Simulation summary

formula & symmetry & case & method & remark & highest phonon energy ħω_max [meV] \\
\hline
CuAu-ordered GaAlAs2 & P-4m2 & electrons & PBEsol on HSE06 bands + SOC & - & 48 \\
BaPtSn3 & I4mm & - & r2SCAN & - & 22 \\
Pd$_5$SnP & P4/mmm, No. 123 & - & PBEsol + SOC & - & 42 \\
BaIr$_2$GaAs & I4mm, No. 107 & - & PBEsol + SOC & - & 31 \\
Mg$_6$Cu$_{16}$Si$_7$ & Fm$\bar{3}$m, No. 225 & - & r2SCAN & - & 51 \\
hexagonal La$_2$O$_3$ & P$\bar{3}$m1, No. 164 & conduction electrons & PBEsol on HSE06 bands & The power factor isn't converged with the carriers' mesh of wavevectors & 70 \\
TiAs$_2$ & Pnnm, No. 58 & - & r2SCAN & - & 38 \\
MgZr$_2$ & R$\bar{3}$m, No. 166 & - & r2SCAN & - & 31 \\